Simulation summary

When Ga on Si's site next to interstitial C in 4H-SiC [P63mc] (4H polytype, charge -1, on the Si site with 4 C at 1.88 to 1.89 Å and the C site with 4 Si at 1.88 to 1.90 Å) is calculated with r²SCAN (remark: such values missed their lab check), the initial-state C 1s core-level binding energy shift relative to the pristine crystal for an atom 3.6 Å from the defect center is -0.60 eV, the initial-state C 1s core-level binding energy shift relative to the pristine crystal for an atom 3.7 Å from the defect center is -0.60 eV, the carbon 1s initial-state core-level shift (CLS) in binding energy with respect to the pristine crystal, for the one atom with the lower value among 2 inequivalent types 3.9 Å from the center of the defect is -0.60 eV and the initial-state C 1s core-level binding energy shift relative to the pristine crystal for an atom 3.9 Å from the defect center (higher value of 2 inequivalent site types at that distance) is -0.18 eV. We ran r2SCAN on r2SCAN+rVV10 geometries on a surface Zr atom (bonded to 6 O and H; 1.8 Å below the adsorbate-free surface's top heavy atom) beside intact adsorbed SiH2(NHtBu)2 on hydroxyl-covered monoclinic ZrO2(-111) with a bridging OH density of 4.5 × 10¹⁴ cm⁻² (surface concentration Γ = 0.75 nm⁻²) (remark: a bond of the surface opens) and found that its atoms-in-molecules (AIM) charge on Zr in the ground state is 2.60 e and its Zr Bader charge (core-hole state, incl. hole charge) is 2.63 e. We ran r2SCAN+rVV10 on a surface Hf atom (bonded to 6 O, and to N of the adsorbate; 1.5 Å below the adsorbate-free surface's top heavy atom; one of 2 alike) beside the adsorbed product of the step O-Hf(NEtMe)3* + O → O-Hf(NEtMe)2(NMeCHMe)* + OH (earlier: Hf(NEtMe)4 binds at O-H and loses NEtMe as HNEtMe) on hydroxylated monoclinic HfO2 (-111) facet with 2.3 terminal OH and 2.3 μ-OH groups per nm² (surface concentration Γ = 0.76 nm⁻²) (remark: the product may have lower forms) and found that its shortest Hf–O bond length is 2.03 Å, its longest Hf–O bond is 2.21 Å and its d(Hf–N_ads) is 2.38 Å. We ran rev-vdW-DF2 on the band of the Si-O stretch of OH bonded to Si (mixed with the motion of the slab's own bonds; bend of OH bonded to Si; 7 modes per cell) at the reacting site after the step O-H* + RuCpEt(CO)2 → O-Ru(C5H5)(CO)2* + C2H6 on OH-terminated α-cristobalite SiO2(101) with 4.9 single Si-OH groups per nm² (cell covering 1.6 square nanometres) (remark: such values missed their lab check in r2SCAN+rVV10; the product may have lower forms) and found that its harmonic freq. (intensity-weighted avg.) is 902 cm^-1. We ran r²SCAN on the S-Ga pair (SAs–GaAs) in GaAs (charge +1, Cs symmetry, atom: the defect's S, with 4 Ga as neighbours) (remark: the ground state's spin is unsure) and found that its on-site force constant along the stiffest axis (all other atoms fixed) is 7.04 eV/Å², its on-site IFC (intermediate axis, other atoms fixed) is 6.68 eV/Å² and its on-site IFC (softest axis, other atoms fixed) is 6.22 eV/Å². When a Pt atom occupying an Al lattice site (PtAl) in alpha-Al2O3 (charge -1, spin 1, about C3 symmetry, nucleus: O with 3 Al at 1.81 to 1.95 Å and 1 Pt at 2.22 Å, 2.22 Å from the atom with the most spin, mean of 3 alike) is calculated with r2SCAN on HSE06 geometries, the eQV_zz/h at the ¹⁷O nucleus is 2.06 MHz and the integrated spin magnetization in the atom's Voronoi volume is 0.108 electrons. When CoF2 adsorbed on Co/Si-terminated CoSi2(110) is calculated with r2SCAN+rVV10//rev-vdW-DF2 (remark: the same calculation in rev-vdW-DF2 missed its lab check on binding energies; some starts fell apart, so it may be short-lived), the Gibbs adsorption energy within the harmonic approximation at 200 °C and 10 Pa is -1.11 eV, the Gibbs adsorption energy within the harmonic approximation at 300 °C and 10 Pa is -0.84 eV and the Gibbs adsorption energy within the harmonic approximation at 400 °C and 10 Pa is -0.58 eV. When Y-doped polar orthorhombic Hf0.75Zr0.25O2 (Pca2₁) with Y on 12.5% of cation sites and charge-compensating vacancies on 3.12% of O sites (σ = 0, Hf21Zr7Y4O62 SQS (one configuration), homogeneous P reversal through Pbcm, O anions traversing the metal planes) is calculated with r2SCAN+rVV10, the average anion displacement relative to the cations is 0.767 Å and the path-averaged Z* per anion is -2.01 e. When an H interstitial in amorphous In-Ga-Sn-Zn-O with atomic ratio In:Ga:Sn:Zn = 2:1:1:2 is calculated with HSE06 + transition-state theory with r2SCAN prefactors (remark: a learned potential made the glass; the activation energy is too high, to judge by measurements on In-Ga-Zn oxides), the standard deviation over samples of Ea for defect diffusion, charge state +1, T from 100 to 400 °C is 0.22 eV. When a single interstitial La atom in a-MgAl2O4 (charge state +1, averaged over the lowest-energy site in each cell) is calculated with r²SCAN (remark: this method missed its lab check; a learned potential made the glass; charge or spin leaves the guest in some cells), the NN distance around La is 2.33 Å. We ran harmonic transition-state theory on RPBE//rev-vdW-DF2 on bond scission in CC(O)O* to give CO2* and a carbon adatom on Ru(10-15) with a pre-existing oxygen adlayer of 14.8 atoms per nm² (1.35 nm² of surface per periodic cell) (remark: the layer rearranges into a higher form than its reference, and a lower one may exist; the search may have missed a lower arrangement of the layer) and found that its log10(k1/s⁻¹), forward step, T = 200 °C is 8.8, its log10(k1/s⁻¹), forward step, T = 300 °C is 9.7 and its log10(k1/s⁻¹), forward step, T = 400 °C is 10.3. We ran r²SCAN on Se-substituted AlP (F-43m, 1.56% Se occupancy on the P site, 3.8×10²⁰ cm⁻³) (periodically doped with neutral impurities, r2SCAN cell parameters from before doping, excluding SOC) (remark: the same calculation in HSE06 missed its lab check) and found that its calculated shift in bandgap energy from the undoped to the doped crystal (host-like band edges) is -0.005 eV. When an ordered alloy with Te on 1 of 16 Si sites in Si [Fd-3m] (neutral Si15Te cell of symmetry R3m, in shear on (111) along [11-2], other stresses relaxed) is calculated with r²SCAN (remark: the structure may change to another form before the highest stress; the cell distorts with no load, and only one orientation of that was followed; a metastable form, as the cell has a lower one with no load), the shear-induced dilatation at 10.5% shear strain is -0.2 %, the shear-induced dilatation at 14% shear strain is -0.4 %, the shear-induced dilatation at 17.5% shear strain is -0.8 %, the shear-induced dilatation at 21% shear strain is -1.3 %, the shear-induced dilatation at 24.5% shear strain is -1.9 % and the shear-induced dilatation at 28% shear strain is -2.5 %. We ran r2SCAN+rVV10 on the reaction O-H* + Zr(NEtMe)4 → O-Zr(NEtMe)3* + HNEtMe (first ligand exchange) on hydroxyl-covered (0001) face of hexagonal La2O3 with an areal density of 10.0 OH nm⁻² (cell cross-section 1.20 nm² parallel to the surface) (remark: this method missed its lab check on barriers; crowded by its periodic images; includes a rearrangement after desorption) and found that its overall barrier height, largest energy difference between any state and a later, higher one, counting desorption is 0.21 eV. When Ti on W's site in 2H-WSe2 [P63/mmc] (net spin 0 μB at charge 0 and 1 μB at charge -1) is calculated with HSE06 + one-dimensional multiphonon theory (remark: the spin is unsure; from an extrapolated curve; other routes probably dominate; such values missed their lab check badly, and real capture can be far faster), the σp (direct multiphonon, 300 K, q = -1) is 6.1e-18 cm², the σp (direct multiphonon, 150 K, q = -1) is 1.1e-18 cm², the σp (direct multiphonon, 450 K, q = -1) is 1.9e-17 cm², the nonradiative hole capture coefficient at 300 K, direct multiphonon emission, for a centre initially in charge state -1 is 8.3e-11 cm³/s and the local Arrhenius activation energy of the cross-section for capturing a hole at charge -1, near 300 K is 0.07 eV. We ran HISS on a H interstitial (H_i) in ZrSiO4 [I41/amd] (spin-polarized, total moment 1 μB at charge state 0 and 0 μB at charge state -1, not the lowest-energy structure but a metastable one at charge state 0) (remark: one charge is never the lowest (negative U); this method missed its lab check) and found that its acceptor ionization energy (0/-1) is 4.07 eV and its E_CBM - E(0/-1) is 3.35 eV. We ran LAK on r2SCAN geometries on an O atom (bonded to 3 Ga at 1.81 to 1.95 Å) in In-Ga-Zn oxide (amorphous, 1:4:1 metal atomic ratio) (melt-quench model no. 7, without defects) (remark: such values missed their lab check; a learned potential made the glass) and found that its ¹⁷O QCC (C_Q) is 5.68 MHz. We ran rev-vdW-DF2 on r2SCAN+rVV10 geometries on the reaction Si-Si + CH3OH → Si-OCH3 + H-Si of one molecule with one Si-Si bond in a-Si:H with C_H = 10 at.% (simulation cell: H12Si108) (for a typical Si–Si bond of 2.36 Å, with 4 Si neighbors on the attacked atom and 4 on the leaving atom, whose other bonds make angles of 88°, 102° and 111° with this bond) (remark: barely checked against measurements; a learned potential made the glass; probably about 0.2 eV too low, to judge by coupled cluster on molecules; the highest of 3 saddles) and found that its activation energy Ea from the lowest-energy pre-reaction state at the bond is 2.83 eV. We ran transition-state theory on HSE06-D3(BJ)//r2SCAN+rVV10 on the etch step (*N)2(*NH)Si(OH) + HF(g) + NH3(g) → (*N)2(*NH)SiF + H2O(g) + NH3(g) (HF replacing OH, with NH3 as the proton's relay) on β-Si3N4(0001) (OH: 6.0 nm⁻², NH: 6.0 nm⁻²) (computational cell spanning 1.50 nm² in the surface plane) (remark: r2SCAN+rVV10 missed its lab check on barriers; a higher saddle may lie on the way; a lower path may exist; a proton is already shared or passed in the adsorbed state; the saddle covers only a later part of the step; the surface is metastable, as it has a lower form) and found that its base-10 logarithm of the first-order rate constant in s⁻¹ for reaction of the adsorbed reactant at 25 °C is -13.3, its base-10 logarithm of the first-order rate constant in s⁻¹ for reaction of the adsorbed reactant at 250 °C is -2.1 and its base-10 logarithm of the first-order rate constant in s⁻¹ for reaction of the adsorbed reactant at 600 °C is 3.9. We ran optB88-vdW on rev-vdW-DF2 geometries on an ordered monolayer of the phosphonic acid C6H7O3P (R-PO(OH)2 → RPO3H* + H*, R = phenyl, H* on a surface anion) on bare GaN(10-10) (2.43 molecules per nm², 2 per cell) (remark: not checked against measurements; protons moved, so the layer isn't quite the equation's product) and found that its ΔE_rxn per molecule (vs uncoated surface + gas, negative if favourable) is -5.53 eV. We ran PBEsol on Mn occupying Ti sites at the (131) twin plane in C54 TiSi2 (2.74 nm⁻² solute, setting a < b < c) (remark: the functionals differ on the solute's moment) and found that its manganese solute magnetic moment is 0.00 μ_B. We ran r²SCAN on an O atom (bonded to 1 In, 1 Ga and 2 Zn; 3.85 Å from the defect) at interstitial H (charge -1; as a hydroxyl; nearest metals Ga at 2.1 Å, Ga at 2.3 Å, In at 2.4 Å, Zn at 2.7 Å and Zn at 3.2 Å) in In-Ga-Zn oxide (amorphous, 2:3:1 metal atomic ratio) (remark: not checked against measurements; a learned potential made the glass; the structure isn't a minimum in HSE06; metals trap two of the electrons, and in HSE06 such forms are almost never as stable as charge +1; without the cell's charged background, about 0.2 eV higher per unit of positive charge; with the core hole its sign may differ) and found that its O 1s XPS binding energy shift (initial-state approximation) referenced to the mean of all O sites in the defect-free film is 0.11 eV and its O 1s BE shift (initial state only, same atom, defective minus pristine) is 0.04 eV.